DFT results

## KCo₂ScSe₄ (space group P3̄m1, trigonal)
r2SCAN+rVV10 results
net spin moment: 0.0 Bohr magnetons per atom

## Ti₅Mo₅Ge₂B₄ (space group Cm, monoclinic)
PBE results
density: 7.15 g/cc
decomposition energy (negative if stable): 3 meV per atom
atomisation energy per atom: 6.28 eV atom⁻¹
N(EF): 0.44 per eV per atom

## BaBi3O5Cl (space group Cm)
HSE06 results
computed energy gap: 1.9 eV

## Na2Au (space group I4/mcm)
r²SCAN results
shear modulus: 12 GPa
modulus of elasticity: 32 GPa

## K₃AlF₆ (tripotassium hexafluoroaluminate) (space group I4/m, tetragonal)
r2SCAN0 results
computed energy gap: 10.2 eV

## ThVO₄ (space group P4/nmm, tetragonal), bands: r2scan
constrained RPA (on r2SCAN's bands without spin) results
U_cRPA (frontier d bands): 4.1 eV
cRPA U/W ratio of the frontier d bands: 3.77
ratio of the intersite electron-transfer energy cost to the hopping-induced orbital broadening: 4.00

## CsBaTa₂S₆ (space group P3̄m1, trigonal)
r²SCAN results
cell volume per atom: 25 Å³/atom

## Ca2MnI6 (space group R-3)
r2SCAN+rVV10 results
formation energy per atom: -1.5 eV atom⁻¹

## CoNiBe₂ (space group Fm3̄m, cubic)
r²SCAN results
density: 6.60 g/cc
atomisation energy per atom: 4.60 eV atom⁻¹
N(EF): 0.33 per eV per atom

## Ag₂Te (silver(I) telluride) (space group P3̄m1, trigonal)
PBE results
density: 3.08 g/cc
decomposition energy (negative if stable): 109 meV per atom
atomisation energy per atom: 2.44 eV atom⁻¹
observed: Ag2Te (P21/c): cohesive energy 2.82 eV per atom (heats of formation); Ag2Te (hessite, P21/c): density 8.5 g/cm³

## Ce2B3C2 (space group Cmmm)
PBE results
cell volume per atom: 13 Å³/atom

## Li₃BaCuSe₃ (space group Pmm2, orthorhombic)
HSE06 results
computed smallest valence-to-conduction band separation at the same k-point: 2.00 eV

## LiMnO (space group I4/mmm, tetragonal)
PBE results
density: 3.67 g/cc
atomisation energy per atom: 4.16 eV atom⁻¹
N(EF): 0.10 per eV per atom

## Dy₂SiTe (space group Pm, monoclinic)
r²SCAN results
remark: 4f moments left out
net spin moment: 0.0 Bohr magnetons per atom

## BaPb₂(CO₃)₂F₂ (space group R3̄m, rhombohedral)
r2SCAN+rVV10 results
formation energy per atom: -2.2 eV atom⁻¹

## LiCaH₃ (space group Imma, orthorhombic)
r²SCAN results
formation energy per atom: -0.6 eV atom⁻¹

## Co₃Se₂S (space group Pmmn, orthorhombic)
r²SCAN results
remark: the magnetic order is undecided
max. atomic moment: 1.79 μB
magnetization: 0.24 T
magnitude of the spin polarization at the Fermi level: 44 %

## RbNbO3 (space group Cmcm)
r²SCAN results
net spin moment: 0.0 Bohr magnetons per atom

## B₁₄Se₅ (space group P1, triclinic)
r2SCAN+rVV10 results
density: 4.00 g/cc
decomposition energy (negative if stable): 103 meV per atom
atomisation energy per atom: 5.43 eV atom⁻¹

## LiAlTe2 (space group Pna21)
HSE06 results
computed energy gap: 3.1 eV

## Ac₂NiMnO₆ (space group R3̄, rhombohedral)
HSE06 results
net spin moment: 0.5 Bohr magnetons per atom

## Cu₂IrO₃ (space group C2/m, monoclinic), compare: mixture
PBEsol results
DFT energy gap at the PBEsol level: 0.00 eV

## AgTaO3 (space group R-3)
HSE06 results
computed energy gap: 4.0 eV

## scheelite-type LuVO4 (space group I41/a)
r2SCAN+rVV10 results
formation energy per atom: -3.3 eV atom⁻¹